First-principles data

Within DFT-r2SCAN, Sr2Sn3O8 (P63mc) (at 600 K) is found to have a 50% thermal conductivity accumulation frequency of 54 cm^-1 and a 90% thermal conductivity accumulation frequency of 179 cm^-1.
Ti(AsO4)F (C2/c) (at 600 K) was studied in DFT-r2SCAN, where its 50% thermal conductivity accumulation frequency equals 73 cm^-1 and its 90% thermal conductivity accumulation frequency equals 333 cm^-1.
Ca$_{2}$N$_{3}$Nb (Cmc2$_{1}$, orthorhombic) (at 600 K) was studied in DFT-r2SCAN, where its 50% thermal conductivity accumulation frequency equals 78 cm^-1 and its 90% thermal conductivity accumulation frequency equals 207 cm^-1.
Within DFT-r2SCAN, Gd7LuO12 (I212121) (at 300 K) is found to have a 50% thermal conductivity accumulation frequency of 46 cm^-1 and a 90% thermal conductivity accumulation frequency of 105 cm^-1.
Within DFT-r2SCAN, I$_{3}$NaO$_{8}$ (P$\bar{4}$, tetragonal) (at 300 K) is found to have a 50% thermal conductivity accumulation frequency of 31 cm^-1 and a 90% thermal conductivity accumulation frequency of 155 cm^-1.
CrHfO$_{6}$Ta (P4$_{2}$nm, tetragonal) (at 600 K) was studied in r²SCAN+U, where its 50% thermal conductivity accumulation frequency equals 71 cm^-1 and its 90% thermal conductivity accumulation frequency equals 207 cm^-1.
CoRu7 (P-6m2) (at 300 K) was studied in DFT-r2SCAN, where its 50% thermal conductivity accumulation frequency equals 148 cm^-1 and its 90% thermal conductivity accumulation frequency equals 206 cm^-1.
Ga$_{3}$InSb$_{4}$ (P$\bar{4}$3m, cubic) (at 600 K) was studied in r²SCAN+rVV10, where its 50% thermal conductivity accumulation frequency equals 36 cm^-1 and its 90% thermal conductivity accumulation frequency equals 90 cm^-1.
Within DFT-r2SCAN, barium gallate (Ama2, orthorhombic) (at 300 K) is found to have a 50% thermal conductivity accumulation frequency of 63 cm^-1 and a 90% thermal conductivity accumulation frequency of 287 cm^-1.
LuO$_{3}$Ti perovskite (at 600 K) was studied in r²SCAN+U, where its 50% thermal conductivity accumulation frequency equals 60 cm^-1 and its 90% thermal conductivity accumulation frequency equals 356 cm^-1.
Within r²SCAN+rVV10, Ba$_{2}$Se$_{3}$Zn (Pnma, orthorhombic) (at 600 K) is found to have a 50% thermal conductivity accumulation frequency of 37 cm^-1 and a 90% thermal conductivity accumulation frequency of 89 cm^-1.
Within r²SCAN+rVV10, As$_{4}$Si$_{2}$Sr$_{3}$ (C2/c, monoclinic) (at 600 K) is found to have a 50% thermal conductivity accumulation frequency of 47 cm^-1 and a 90% thermal conductivity accumulation frequency of 114 cm^-1.
Within DFT-r2SCAN, alpha-strontium metasilicate (C2/c, monoclinic) (at 300 K) is found to have a 50% thermal conductivity accumulation frequency of 58 cm^-1 and a 90% thermal conductivity accumulation frequency of 154 cm^-1.
ZnCO3 (Pnma) (at 300 K) was studied in DFT-r2SCAN, where its 50% thermal conductivity accumulation frequency equals 75 cm^-1 and its 90% thermal conductivity accumulation frequency equals 201 cm^-1.
Within DFT-r2SCAN, Ba4SrF10 (I4/m) (at 300 K) is found to have a 50% thermal conductivity accumulation frequency of 43 cm^-1 and a 90% thermal conductivity accumulation frequency of 109 cm^-1.
pyrite-type ruthenium diselenide (at 300 K) was studied in DFT-r2SCAN, where its 50% thermal conductivity accumulation frequency equals 101 cm^-1 and its 90% thermal conductivity accumulation frequency equals 187 cm^-1.